DFT results

monoclinic CdO<sub>7</sub>Si<sub>2</sub>Zr [C2, no. 5], uniaxially strained by -1.5% along [100]; MACE-MPA-0 (machine-learned potential); cell volume per atom: 12.8 Å3/atom
trigonal GeO<sub>8</sub>Si<sub>2</sub>Sn [P3, no. 143]; r²SCAN; cell volume per atom: 17.8 Å3/atom
cubic Br<sub>3</sub>KYb [Pm-3m, no. 221], (111) plane strained biaxially by -0.75%; r²SCAN+SOC (remark: 4f levels left out); hole effective mass (harmonic mean over directions): 1.383 m0
monoclinic FeGaO<sub>8</sub>Ta<sub>2</sub> [Cm, no. 8]; HSE06; mass per unit volume: 6.753 g/cm^3; ⟨d<sub>NN</sub>⟩: 1.896 Å; unit-cell edge length a: 12.54 Å; b: 3.821 Å; unit cell dimension c: 6.627 Å; lattice parameter β (conventional cell): 107.6 degrees
cubic Hg<sub>3</sub>PbTe<sub>4</sub> [P-43m, no. 215]; PBEsol; ΔH<sub>f</sub>: -0.08 eV/atom
rhombohedral AuPt<sub>3</sub>Sb<sub>8</sub> [R-3, no. 148]; PET-MAD-S 1.6 (machine-learned potential); incompressibility: 90 GPa
orthorhombic Cs<sub>2</sub>PbTe<sub>2</sub> [Ibam, no. 72], (001) plane strained biaxially by +2.4%; GW (G₀W₀@r²SCAN); calculated band gap: 2.58 eV
211 MAX phase AlCTa<sub>2</sub>; N12; electronic DOS in a window of about ±0.2 eV centered on the Fermi energy: 0.350 states/eV per atom
trigonal Ga<sub>2</sub>SSe [P-3m1, no. 164]; PET-OMAD-S+D3(BJ) (machine-learned potential); minimum optical phonon frequency ω<sub>min</sub> at the Γ point (imaginary modes negative): 25.09 1/cm
VMnFeMg [P42/mmc]; r²SCAN (remark: doubtful); mass per unit volume: 5.184 g/cm^3; ⟨d<sub>NN</sub>⟩: 2.685 Å
Ir4P4Se3S [R3]; SCAN; calculated band gap: 1.82 eV
monoclinic In<sub>3</sub>Pt<sub>7</sub> [C2/m, no. 12], P = 5 GPa; r²SCAN; unit-cell edge length a: 14.47 Å; b: 4.050 Å; unit cell dimension c: 5.676 Å; mass per unit volume: 17.55 g/cm^3; ⟨d<sub>NN</sub>⟩: 2.778 Å; minimum first-shell distance around Pt: 2.744 Å